Simulation summary

With r2SCAN+rVV10, we obtain for α-quartz SiO2(10-10) with 7.6 vicinal silanols per nm², after replacing 7.6 OH per nm² by Cl (1.31 nm² cell) a n_bb,broken per simulation cell of 0. With r2SCAN+rVV10, we obtain for initially bare Ru(10-10), after adsorbing 6.5 Br per nm² (0.92 nm² cell) (remark: r2SCAN+rVV10's magnetism here may be an artefact) a n_bb,broken per simulation cell of 0. With r2SCAN+rVV10, we obtain for Cl-substituted hexagonal La2O3(0001), initially bare, with 3.3 O per nm² each swapped for 2 Cl (1.20 nm² cell) (remark: a rebuilt layer, which a real surface needn't reach) a n_bb,broken per simulation cell of 22. Calculations on hydroxylated MgO(111) with 13.1 of its 13.1 bridging OH groups per nm² replaced by Br (0.92 nm² cell) with r2SCAN+rVV10 (remark: a rebuilt layer, which a real surface needn't reach) yield a n_bb,broken per simulation cell of 12.